DFT results

HSE predicts that AgHg2InSe3S (space group Cm) (remark: doubtful: it includes the strain energy of another functional's geometry) has a mixing energy relative to AgHg2InS4 and AgHg2InSe4 in the I-42m structure of 2.420 meV atom⁻¹.